Computed values

| Crystal | Space group | System | Theory | Remark | Result |
|---|---|---|---|---|---|
| HfCp(NMe2)3 adsorbed on bare Ru(0001) | - | coverage 0.99 per nm², intact | r2SCAN+rVV10 | - | Bader charge on the adsorbate (net, positive for electron loss) -0.04 e; adsorbate-induced work-function shift, Δφ -2.06 eV |
| Si(001)-(2×1) slab with the remaining surface sites passivated by hydrogen | - | band of the antisymmetric stretch of H bonded to two Si (one mode per cell) at the reacting site after the step Cl* + H* → HCl(g) (with both atoms from the first of two neighbouring top atoms that aren't dimerised (SiH-Cl and SiH-H); each site atom also has an outer H), 2.4 nm² cell | r2SCAN+rVV10 | not checked against measurements; this method's intensities are noisy on Si and Ge, and weak ones by twofold or more; the product may have lower forms | IR intensity per cell with the field normal to the surface 5.5 km/mol |
| SiH3Cl* on W(110) | - | - | detailed balance with unit sticking on rev-vdW-DF2 | this method missed its lab check on binding energies; some starts fell apart, so it may be short-lived | desorption rate constant at 200 °C, log10(k/s⁻¹) -12.5; desorption rate constant at 300 °C, log10(k/s⁻¹) -7.4; desorption rate constant at 400 °C, log10(k/s⁻¹) -3.9 |
| gas-phase dissociative electron attachment e⁻ + SiMe(OMe)3 → Si(OMe)3⁻ + CH3 | - | - | r2SCAN-D4//ωB97X-D3(BJ) | not checked against measurements | thermochemical threshold at 0 K 2.58 eV |
| InGaZnO4 (amorphous, 6.9 surface OH per nm²) | - | O atom (in C2H6GaO; bonded to H and Ga, and to Ga of the surface) of the adsorbed product of the step O-GaEt2* + H2O → O-GaEt(OH)* + C2H6 (earlier: GaEt3 binds at O-H and loses Et as C2H6), coverage 0.86 per nm² | PBEsol ΔSCF on r2SCAN+rVV10 geometries | its lab check passed, but had no case like this; one small patch, and a learned potential made the glass; the surface is metastable, as it has a lower form; the product may have lower forms | BE(O 1s) relative to E_vac of the surface prior to adsorption (single-line experimental calibration) 537.59 eV; O 1s binding energy shift relative to the substrate peak 2.95 eV |
| O vacancy in an m-HfO2(010) stack contacted on both sides by TiN(001) electrodes | - | 6.5 Å from the electrode's outer plane at interface 1, in the monoclinic HfO2, at a site bonded to 3 Hf, 9.4×10¹³ per cm² | LAK | one site in one model | defect charge state with EF aligned to the electrode Fermi level 0.00 e; electrons donated by the defect to the electrode (Bader) 0.00 |
| F⁻-induced Si–Si bond scission in the silicon model cluster Si(OH)F2–SiH3 in water | - | 3 further explicit waters, etchant at 1 mol/L, associative path | DLPNO-CCSD(T)/CBS//B3LYP-D4 plus ωB97M-V/SMD solvation | this method missed its lab check | free energy of activation ΔG_act (25 °C, max. rise from reactants or any prior minimum) 75.2 kJ mol⁻¹; log10 of the reaction rate per bond in 1/s from the Eyring equation at 25 °C with 1 M etchant -0.4 |
| rock-salt TiN | Fm-3m | W on Ti's site | GGA-PBEsol | not checked against measurements | trace of the relaxation volume tensor 1.2 Å^3; dE_f/dε for biaxial strain in the (001) plane, tension positive -36 meV/%; ∂E_form/∂ε for [100] uniaxial loading with free lateral relaxation, tensile strain positive -15 meV/% |
| MgO in the rock-salt structure with Ca occupying 4 of the 16 Mg sites in the cell | - | one quasi-random cell, stress-free, space group P1, pseudocubic axes a ≤ b ≤ c | PBEsol on r2SCAN+rVV10 geometries | this method missed its lab check | high-frequency dielectric constant along a 3.44; optical dielectric constant along the b axis 3.44; c-axis electronic dielectric constant 3.47 |
| amorphous In-Ga-Zn oxide (In:Ga:Zn = 10:1:1) | - | O atom (bonded to 3 In; 3.13 Å from the defect) at an O vacancy holding one H (charge +1; as H on metal; the missing O was bonded to 4 In; nearest metals In at 2.2 Å, In at 2.2 Å, In at 2.3 Å, In at 2.3 Å and In at 3.4 Å) | r²SCAN | such values missed their lab check; a learned potential made the glass | oxygen-17 quadrupolar coupling C_Q 2.54 MHz; η (EFG) 0.70 |
| cubic SiC | F-43m, #216 | 90° Shockley partial, Burgers vector 1/6⟨112⟩, line along ⟨110⟩, glide plane (111), core structure: glide set, with the double-period reconstruction, dipole array with cores 15 Å apart | dielectric-dependent r2SCAN hybrid on r2SCAN geometries | not checked against measurements | total energy per unit length of dislocation line, E_core + Eel + ESF, C/Si core average 1.373 eV/Å |
| ZnTe | F-43m | perfect screw dislocation, Burgers vector 1/2⟨110⟩, line along ⟨110⟩, core structure: shuffle set, in the middle of a six-membered ring, dipole array with cores 21 Å apart | dielectric-dependent r2SCAN hybrid on r2SCAN geometries | not checked against measurements | E_core + Eel per unit length of dislocation 0.541 eV/Å |
| BCl3 adsorbed on α-cristobalite SiO2(101) with 2.4 –OSi(CH3)3 and 2.4 –OH per nm² | - | coverage 0.61 per nm², reacted: split into BCH3Cl2 (with CH3 from the surface, unbound) and Cl (on Si), 1 B-Cl bond opened | HSE06-D3//r2SCAN+rVV10 | not checked against measurements; one of several forms of this termination; other products may be lower | reaction energy for chemisorption from the gas, with reaction at the surface (negative = exothermic) -1.03 eV |
| planar-constrained layered hexagonal phase of GaN with 8.33% of the cations replaced by Zn and 8.33% of the anions by O | - | stress-free, one quasi-random Ga44Zn4N44O4 cell | HSE06 on r2SCAN+rVV10 geometries | this method missed its lab check | theoretical bandgap (counting any defect levels) 2.64 eV |
| Mo adatom on Mo/Si-terminated A15 Mo3Si(211) | - | ideal cut, lowest-energy termination | r²SCAN | this method missed its lab check on pure metals' adatoms; this ideal face wouldn't be stable in equilibrium | migration energy barrier in the [01-1] direction 1.77 eV; total activation energy of diffusion (E_form + E_mig) in the [01-1] direction, stoichiometric crystal at 300 °C 2.64 eV; diffusion barrier Em perpendicular to [01-1] 1.45 eV; ΔEf + ΔEm for diffusive transport perpendicular to [01-1], stoichiometric crystal at 300 °C 2.32 eV; transition-state energy above the lowest-lying metastable state on the migration path across [01-1] 0.78 eV |
| aqueous conversion of [Fe(C3H3O4)(H2O)5]²⁺ (octahedral, sextet, ligand bound by 1 carboxyl O, protonated at carboxyl O) to [Fe(C3H3O4)(H2O)4]²⁺ (octahedral, sextet, ligand bound by 2 carboxyl O, protonated at carboxyl O) | - | balanced by liquid water; ligand, in any protonation state: malonate | LC-ωPBE-D3(BJ)/SMD//B3LYP-D4 with no outer waters | not checked against measurements | standard Gibbs free energy change at 25 °C -4.2 kJ mol⁻¹ |